Calculated properties

| crystal | case | theory | remark | ν̃_harm [1/cm] |
|---|---|---|---|---|
| (101) surface of α-cristobalite SiO<sub>2</sub> with 4.9 Q³ silanols/nm² | band of the bend of NH bonded to C and Hf (mixed with the rock of CH3 bonded to N; the higher in wavenumber of 2 such; one mode per cell) at the reacting site after the step O-HfCl3* + MeNH2 → O-HfCl2(NHMe)* + HCl (earlier: HfCl4 binds at O-H and loses Cl as HCl), cell area 1.6 nm² | r²SCAN+rVV10 | such values missed their lab check in r2SCAN+rVV10; the product may have lower forms | 1354 |